Calculated properties

crystal & symmetry & case & method & remark & substitution energy [eV] \\
\hline
Mg$_5$Au$_3$ & #193 & Cd$_{\mathrm{Mg}}$ (8-fold site), 1 in 20 & rev-vdW-DF2 & doubtful: it includes the strain energy of another functional's geometry & 0.47 \\
In$_3$Ga$_2$P$_5$ & #5 & Ge$_{\mathrm{P}}$ (site 1 of 3), 1 in 15 & GGA-PBEsol & - & 1.51 \\
Ti$_4$InN$_2$S & #187 & Cd$_{\mathrm{In}}$, 1 in 4 & PET-OMat-S (machine-learned potential) & - & 0.28 \\
SrHfP$_2$ & #160 & Te$_{\mathrm{P}}$ (6-fold site), 1 in 14 & PET-OMat-S (machine-learned potential) & - & 0.25 \\
Mg5ZnIn2 & C2/m & Sn substituting for In, 1 in 8 & r2SCAN+SOC & doubtful: it includes the strain energy of another functional's geometry & 0.10 \\
BiInMn$_2$O$_6$ & #146 & Mg$_{\mathrm{Mn}}$ (site 1 of 2), 1 in 8 & DFT-LDA & doubtful: it includes the strain energy of another functional's geometry & -2.10 \\
BaCaLa$_2$Rh & #10 & Sc$_{\mathrm{Ca}}$, 1 in 6 & GGA-PBEsol & - & 0.25 \\
ZnAl$_3$ & #12 & In$_{\mathrm{Zn}}$, 1 in 9 & rMS-RPBEl & doubtful: it includes the strain energy of another functional's geometry & 0.45 \\
gamma-tellurium dioxide & - & Y$_{\mathrm{Te}}$, 1 in 8 & r2SCAN+rVV10 & doubtful: it includes the strain energy of another functional's geometry & -5.92 \\
AgS2 & Cc & Te substituting for S (site 4 of 4), 1 in 24 & GGA-PBEsol & - & 0.40 \\
Ba$_6$PtNi & #163 & Pd$_{\mathrm{Pt}}$, 1 in 4 & GGA-PBEsol & - & 0.66 \\
magnesium metasilicate (MgSiO$_3$) & #44 & F$_{\mathrm{O}}$ (site 1 of 4), 1 in 18 & r²SCAN & - & 3.23 \\
Mg$_2$Rh$_5$AlB$_2$ & #127 & C$_{\mathrm{B}}$, 1 in 8 & HSE & doubtful: it includes the strain energy of another functional's geometry & 1.96 \\
1T-niobium disulfide & - & N$_{\mathrm{S}}$, 1 in 18 & SevenNet-l3i5 (machine-learned potential) & doubtful: it includes the strain energy of another functional's geometry & 1.03 \\
Pb$_3$Sn$_3$S$_4$Se$_2$ & #2 & Al$_{\mathrm{Sn}}$ (next to 3 S and 3 Se), 1 in 9 & TM & doubtful: it includes the strain energy of another functional's geometry & 0.04 \\
Ca2Cu4PtGe3 & C222 & As substituting for Ge (4-fold site), 1 in 9 & BEEF-vdW & - & -0.12 \\